DFT results

Crystal	Space group	System	Theory	Remark	Result
SiC	F-43m	Al_Si at the Si core of the Lomer edge dislocation, Burgers vector 1/2⟨110⟩, line along ⟨110⟩, glide plane (001), core structure: 5/7 ring, one defect per 12.3 Å of line	dielectric-dependent r2SCAN hybrid on r2SCAN geometries	the same calculation in r2SCAN missed its lab check in Si; the crystal between the cell's cores is strongly sheared	defect–dislocation binding energy for q = -1, positive for attraction 0.72 eV
GaAs	F-43m	Ga-core undissociated 60° dislocation with Sb on the As site,, Burgers vector 1/2⟨110⟩, line along ⟨110⟩, glide plane (111), core structure: glide set, with a 5/7 ring and a single period, one defect per 16.0 Å of line	dielectric-dependent r2SCAN hybrid on r2SCAN geometries	the same calculation in r2SCAN missed its lab check in Si	defect–dislocation binding energy for q = 0, positive for attraction 0.57 eV